Calculated properties

| Crystal | System | Method | Remark | Energy relative to the polar form [meV per 5-atom cell] |
|---|---|---|---|---|
| an α-In2Se3-type monolayer of AlGaSSe2 (Se-Al-S-Ga-Se from the bottom) | the polar form is the one with its fourfold metal below, in a form with the polarity reversed, on its own relaxed lattice | DFT-LDA | not checked against measurements | -390.10 |
| an α-In2Se3-type monolayer of GaInS3 (S-Ga-S-In-S from the bottom) | the polar form is the one with its fourfold metal below, in a form that is polar, but stacked as AbBaC, on its own relaxed lattice | r²SCAN | not checked against measurements | 2.91 |
| an α-In2Se3-type monolayer of In2Te3 | in a form that is polar, but stacked as AbBaC, on its own relaxed lattice | r2SCAN+rVV10 | not checked against measurements | 10.86 |
| an α-In2Se3-type monolayer of In2SSe2 (S-In-Se-In-Se from the bottom) | the polar form is the one with its fourfold metal below, in a form that is polar, but stacked as AbBaC, on its own relaxed lattice | r²SCAN | not checked against measurements | 2.88 |
| an α-In2Se3-type monolayer of GaInSe2Te (Se-Ga-Te-In-Se from the bottom) | the polar form is the one with its fourfold metal below, in the reversed form with its fourfold metal above, on the polar form's lattice | GGA-PBEsol | not checked against measurements; the gap closes away from the polar form, so it's sensitive to the k-mesh | 208.80 |
| an α-In2Se3-type monolayer of Al2SeTe2 (Se-Al-Te-Al-Te from the bottom) | the polar form is the one with its fourfold metal below, in a form with the polarity reversed, on its own relaxed lattice | DFT-LDA | not checked against measurements; rough, as the gap is nearly or fully closed; the gap closes away from the polar form, so it's sensitive to the k-mesh | 76.64 |
| single-layer α-In2Se3-structured Ga2Se2Te with atomic planes Se/Ga/Se/Ga/Te from the bottom up | ref. polar phase with the 4-coordinated metal on the bottom, reversed-polarization state, fully relaxed lattice | DFT-LDA | not checked against measurements; rough, as the gap is nearly or fully closed; the gap closes away from the polar form, so it's sensitive to the k-mesh | 29.03 |
| an α-In2Se3-type monolayer of AlGaTe3 (Te-Al-Te-Ga-Te from the bottom) | the polar form is the one with its fourfold metal below, in a form that is polar, but stacked as AbBaC, on its own relaxed lattice | r2SCAN+rVV10 | not checked against measurements; the gap closes away from the polar form, so it's sensitive to the k-mesh; the polar form is unstable | -1.55 |
| single quintuple layer of Ga2SSe2 in the α-In2Se3 type with S-Ga-Se-Ga-Se atomic sheets from the bottom | reference: polar form with bottom tetrahedral metal, AbCaB configuration with both cations octahedral and the middle anion centred, at the polar form's lattice constant | HSE06 on r2SCAN+rVV10 geometries | not checked against measurements | 451.21 |
| monolayer GaInSeTe2 in the α-In2Se3 structure (bottom to top: Te-Ga-Se-In-Te) | reference: polar form with bottom tetrahedral metal, AbCaB configuration with both cations octahedral and the middle anion centred, at the polar form's lattice constant | r2SCAN+rVV10 | not checked against measurements; the gap closes away from the polar form, so it's sensitive to the k-mesh | 782.62 |
| single quintuple layer of Al2SSe2 in the α-In2Se3 type with S-Al-Se-Al-Se atomic sheets from the bottom | reference: polar form with bottom tetrahedral metal, AbCaB configuration with both cations octahedral and the middle anion centred, at the polar form's lattice constant | GGA-PBEsol | not checked against measurements | 59.07 |
| single-layer α-In2Se3-structured In2Se2Te with atomic planes Se/In/Se/In/Te from the bottom up | ref. polar phase with the 4-coordinated metal on the bottom, reversed-polarization state, fully relaxed lattice | GGA-PBEsol | not checked against measurements; rough, as the gap is nearly or fully closed; the gap closes away from the polar form, so it's sensitive to the k-mesh | 2.83 |
| an α-In2Se3-type monolayer of Ga2S2Se (S-Ga-S-Ga-Se from the bottom) | the polar form is the one with its fourfold metal below, in a form with sixfold metals and the middle anion centred (AbCaB), on its own relaxed lattice | r²SCAN | not checked against measurements | 535.08 |
| monolayer of GaInTe3 adopting the α-In2Se3 structure, layer sequence Te–In–Te–Ga–Te from top to bottom | reference: polar form with bottom tetrahedral metal, AbCaB configuration with both cations octahedral and the middle anion centred, at the polar form's lattice constant | HSE06 on r2SCAN+rVV10 geometries | not checked against measurements | 614.74 |
| monolayer AlInS2Se in the α-In2Se3 structure (bottom to top: S-Al-Se-In-S) | relative to the fourfold-metal-below polar form, a polar AbBaC stacking on its own relaxed lattice | r²SCAN | not checked against measurements | -12.56 |